Calculated properties

Within MACE-MPA-0 (machine-learned potential), tetragonal TaMo8 in I4/mmm, No. 139 (remark: without LO-TO splitting) is found to have a maximum zone-center phonon frequency (no LO-TO splitting) of 258 cm^-1. Within rev-vdW-DF2, tetragonal Ba2Au in I4/mmm, No. 139 (remark: without LO-TO splitting) is found to have a maximum zone-center phonon frequency (no LO-TO splitting) of 103 cm^-1. hexagonal Ta3N in P-6m2, No. 187 was studied in r2SCAN (remark: doubtful; without LO-TO splitting), where its maximum zone-center phonon frequency (no LO-TO splitting) equals 564 cm^-1. gamma''-NbNi3 in I4/mmm, No. 139 (uniaxial strain ∥ [110]: +0.5%) was studied in PBEsol (remark: without LO-TO splitting), where its maximum zone-center phonon frequency (no LO-TO splitting) equals 247 cm^-1.